Calculated properties

Task: estimate the r2SCAN meta-GGA result for the tin-carbon pair (Sn(Si)–C(Si)) in Si (charge 0) (remark: such values missed their lab check; one k-point can split like atoms by about 0.3 eV; the frozen core may make Si's shifts 10 to 20% too large).
Answer: Si 2p ΔBE (initial state, defective minus perfect crystal, 3-atom average at 2.5 Å from the defect center) 0.57 eV, Si 2p ΔBE (initial state, defective minus perfect crystal, 3-atom average at 3.2 Å from the defect center) -0.05 eV, Si 2p ΔBE (initial state, defective minus perfect crystal, 6-atom average at 3.9 Å from the defect center) 0.07 eV and Si 2p ΔBE (initial state, defective minus perfect crystal, 3-atom average at 4.6 Å from the defect center) -0.02 eV